Computed values

Calculations on CaMgF4 [C2/c] with PBEsol yield a computed band gap of 6.95 eV.

Calculations on Ga substituting for Pt in MgScPtCu [F-43m] (1 in 8) with PET-OMat-S (machine-learned potential) yield a substitution energy of 1.48 eV.

With CAM-B3LYP, we obtain for half-Heusler RuVSb [F$\bar{4}$3m] a computed widest gap near the Fermi level of 3.617 eV and a computed gap between filled and empty levels of 3.617 eV.

Calculations on the (010) surface of Sn2GeSi [Pm] (14.8 Å film, hydrogen-capped) with PBEsol yield an electron affinity of 3.82 eV.

With PBEsol, we obtain for MoTa$_{7}$Nb [Imm2] a bulk modulus of 211 GPa.

Calculations on ordered PbSe$_{0.75}$Te$_{0.25}$ [Imm2] with PBEsol yield a lattice constant a of 6.202 Å, a lattice constant b of 12.38 Å, a lattice constant c of 6.202 Å, a density of 8.324 g/cm³, a mean distance to the nearest neighbour of 3.053 Å and a shortest distance between two atoms of 2.992 Å.

Calculations on the Au$_{3}$Co$_{2}$Ti$_{3}$ (10$\bar{1}$0) surface [P$\bar{6}$2m] (11.8 Å film) with HSE06 (remark: doubtful: it includes the strain energy of another functional's geometry) yield a surface energy of 2.55 J/m2.

Calculations on the Pd$_{2}$Sr$_{2}$Ba (110) surface [Cmc2$_{1}$] (13.2 Å film) with PET-MAD-S 1.6 (machine-learned potential) yield a surface energy of 0.68 J/m2.

With SevenNet-l3i5 (machine-learned potential), we obtain for Ni$_{6}$FeMn [P4/mmm] a shear modulus (Hill average) of 74.77 GPa, a Young's modulus (Hill average) of 196.9 GPa, an elastic constant C11 of 236.8 GPa, an elastic constant C12 of 151.2 GPa, an elastic constant C13 of 149.3 GPa and an elastic constant C33 of 242.2 GPa.

With r2SCAN, we obtain for Hf substituting for Zr in MgZrRhCu [F-43m] (1 in 8) a lattice constant a of 6.377 Å, a mean distance from the doped site to its 8 nearest neighbours of 2.736 Å and a change in volume per atom of -0.274 %.

Calculations on Sn$_{3}$Ge$_{5}$Si$_{4}$ [Cm] with PBE0 (remark: doubtful) yield a computed widest gap near the Fermi level of 0.557 eV and a computed gap between filled and empty levels of 0.557 eV.

With HSE12s, we obtain for a (100) film of Ba2CdB2O6 (about 8 Å thick, with Sr for the outermost Ba) an ionization energy of 5.98 eV.

Calculations on Al$_{4}$CdAsP$_{3}$S [Pm] with PET-OMAD-S (machine-learned potential) yield a transverse speed of sound in a polycrystal of 3.329 km/s and an elastic Debye temperature of 397.2 K.

Calculations on Ga$_{3}$AlHf$_{8}$N$_{4}$ [R$\bar{3}$m] with PET-OMat-S (machine-learned potential) yield a bulk modulus of 148 GPa.

Calculations on Al$_{2}$Pd$_{8}$Hf [Immm] with r2SCAN+SOC (remark: doubtful: it includes the strain energy of another functional's geometry) yield a formation energy of -0.74 eV/atom.

Calculations on Cl substituting for Te (site 1 of 3) in Ga8Te3Se5 [Pm] (1 in 6) with optB86b-vdW (remark: doubtful) yield a computed widest gap near the Fermi level of 0.329 eV.

With r2SCAN, we obtain for the $\mathrm{Pb_{Al}}$ defect (site 4 of 4) in Al$_{3}$P$_{2}$As [P$\bar{4}$m2] (1 in 24) a lattice constant a of 3.941 Å, a lattice constant c of 16.73 Å, a mean distance from the doped site to its 4 nearest neighbours of 2.727 Å and a change in volume per atom of 1.652 %.

With TM, we obtain for NiNaAsO$_{4}$ [R$\bar{3}$] a largest spin moment on one atom of 1.643 μB.

Calculations on Al$_{3}$GaAs$_{2}$Sb$_{2}$ [Pm] with MS2 yield a hole mass (harmonic mean over directions) of 0.317 m_e.

Calculations on the $\mathrm{Mn_{Co}}$ defect in AuPd$_{9}$Co$_{2}$ [P4/mmm] (1 in 8) with PBEsol yield a lattice constant a of 3.847 Å, a lattice constant c of 11.57 Å, a mean distance from the doped site to its 12 nearest neighbours of 2.712 Å and a change in volume per atom of 0.349 %.

With r2SCAN, we obtain for the $\mathrm{In_{Sn}}$ defect (site 5 of 5) in Sn$_{5}$Ge$_{8}$C [Cm] (1 in 15) a substitution energy of 0.15 eV.

With HSE06, we obtain for the neutral $\mathrm{V_{S}}$ defect (site 3 of 5) in HgCd$_{6}$S$_{5}$Se$_{2}$ [R3m] (42-atom cell, from the pure elements) (remark: doubtful: it includes the strain energy of another functional's geometry) a formation energy of 3.12 eV.

Calculations on the CrLaS$_{3}$ (010) surface [Pnma] (3.8 Å film) with PBEsol yield a net magnetic moment of 0.40 μB/atom.

With PET-MAD-S 1.6 (machine-learned potential), we obtain for Cd$_{4}$KRbCs$_{2}$Sb$_{4}$ [C2/m] a volume of 38.3 Å³/atom.